## LaYBi(100) surface in I4/mmm, 8.9 Å thick layer
r2SCAN+SOC results
remark: doubtful: it includes the strain energy of another functional's geometry
surface energy per unit area: 0.87 J/m2